DFT results

With r2SCAN+rVV10, we obtain for C16H8Br2F4N2 (P-1) a computed direct gap Eg^dir of 3.44 eV. With r²SCAN, we obtain for Zr6IrPt (I4/mmm) an average volume of zirconium atoms by Bader partitioning of 18.9 Å^3, an average volume of iridium atoms by Bader partitioning of 25.6 Å^3 and an average volume of platinum atoms by Bader partitioning of 24.8 Å^3. Calculations on Co2AsTe2 (P63/mmc) with r2SCAN+rVV10 yield a single-crystal elastic constant C11 of 155 GPa, a single-crystal elastic constant C12 of 73.3 GPa, a single-crystal elastic constant C13 of 40.1 GPa, a single-crystal elastic constant C33 of 43.6 GPa and a single-crystal elastic constant C44 of 28.6 GPa. Calculations on NiPt2Ge3 (C2/m, monoclinic) with r²SCAN yield a resistivity × MFP, worst axis of 17.7 ×10⁻¹⁶ Ω m². With r²SCAN, we obtain for Ti4Ru3Pt (Pmmm, orthorhombic) a R at λ = 450 nm of 58 %, a R at λ = 550 nm of 54 %, a R at λ = 633 nm of 54 % and a R at λ = 650 nm of 53 %. With r²SCAN, we obtain for ZnGa6Al (Amm2, orthorhombic) a spectral width of the indefinite-permittivity range of 0.00 eV and an average interband ε₂ between 800 and 2500 nm of 63. Calculations on Rb3InS3 (C2/m) with r2SCAN+rVV10 yield an average QTAIM charge of Rb of 0.81 e, an average QTAIM charge of In of 1.25 e and an average QTAIM charge of S of -1.23 e. Calculations on Cs2FeCrS4 (Fddd, orthorhombic) with r2SCAN+rVV10 yield a largest local spin moment inside an integration sphere of 3.21 μ_B. With r²SCAN, we obtain for NaOsO4 (I4_1/a, tetragonal) an average volume of sodium atoms by Bader partitioning of 8.5 Å^3, an average volume of osmium atoms by Bader partitioning of 11.6 Å^3 and an average volume of oxygen atoms by Bader partitioning of 15.4 Å^3. With r²SCAN, we obtain for MgS2O7 (P-1) a G-modulus of 21.7 GPa, an E of 54.4 GPa, a Poisson's ratio ν of 0.26, a density ρ of 2.47 g cm⁻³, a B of 31.7 GPa and an elastic anisotropy (universal index) of 2.5. Calculations on AuSn4Sb (Cmcm, orthorhombic) with r²SCAN yield an average volume of gold atoms by Bader partitioning of 25.3 Å^3, an average volume of tin atoms by Bader partitioning of 26.1 Å^3 and an average volume of antimony atoms by Bader partitioning of 28.8 Å^3. Calculations on Ni2Ti3V(PO4)6 (P1, triclinic) with r2SCAN+U yield an average volume of nickel atoms by Bader partitioning of 10.4 Å^3, an average volume of titanium atoms by Bader partitioning of 7.2 Å^3, an average volume of vanadium atoms by Bader partitioning of 7.8 Å^3, an average volume of phosphorus atoms by Bader partitioning of 2.8 Å^3 and an average volume of oxygen atoms by Bader partitioning of 15.0 Å^3. With r²SCAN, we obtain for NaAl(PO4)F (C2/c, monoclinic) an average volume of sodium atoms by Bader partitioning of 7.7 Å^3, an average volume of aluminum atoms by Bader partitioning of 3.1 Å^3, an average volume of phosphorus atoms by Bader partitioning of 2.7 Å^3, an average volume of oxygen atoms by Bader partitioning of 14.3 Å^3 and an average volume of fluorine atoms by Bader partitioning of 11.5 Å^3. Calculations on TaCuAu4 (P4/mmm, tetragonal) with r²SCAN yield a G-modulus of 40.1 GPa, an E of 111 GPa, a Poisson's ratio ν of 0.39, a density ρ of 17.3 g cm⁻³, a B of 167 GPa and an elastic anisotropy (universal index) of 0.75. Calculations on Ti3PdC (Imma, orthorhombic) with r²SCAN yield a L* value of 74, a colour parameter a* of 4, a b* of -2 and a CIE 1976 a,b chroma of 4. With r²SCAN, we obtain for Hf3FeRh2 (P4/mmm, tetragonal) a DOS at the Fermi level (SOC included) of 0.65 per eV per atom and an E_coh with spin-orbit coupling of 6.20 eV per atom. Calculations on Nb12WO33 (C2, monoclinic) with r²SCAN yield an average QTAIM charge of Nb of 2.91 e, an average QTAIM charge of W of 3.01 e and an average QTAIM charge of O of -1.15 e. With r²SCAN, we obtain for BaCaMgSn2 (I-4m2, tetragonal) an interband part of Im ε(ω) at a photon energy of 3 eV of 17 and an interband part of Im ε(ω) at a photon energy of 5 eV of 5.0. With r²SCAN, we obtain for WRhIr (P2_1/m, monoclinic) a D(EF) of 0.60 per eV per atom. Calculations on YZnIn (P-6m2, hexagonal) with r²SCAN yield an average volume of yttrium atoms by Bader partitioning of 17.4 Å^3, an average volume of zinc atoms by Bader partitioning of 21.9 Å^3 and an average volume of indium atoms by Bader partitioning of 28.3 Å^3. With r2SCAN+rVV10 shifted to the HSE06 gap, we obtain for Cs2SrPbCl6 (Fm-3m) a direct optical absorption onset E_onset at 10 μm⁻¹ of 5.52 eV, a linear absorption coefficient (direct transitions, 589 nm) of 0.00 per μm and an ideal solar conversion efficiency of a 0.5 micron thick PV cell without phonon-assisted absorption of 0.0 %. Calculations on Y5As4P (I4/m) with r²SCAN yield a computed energy gap of 0.00 eV. Calculations on V4O7F5 (C2, monoclinic) with r2SCAN+U yield an average QTAIM charge of V of 2.40 e, an average QTAIM charge of O of -0.88 e and an average QTAIM charge of F of -0.69 e. Calculations on Zr5Pt3 (P6_3/mcm, hexagonal) with r²SCAN yield a D(EF) of 0.97 per eV per atom.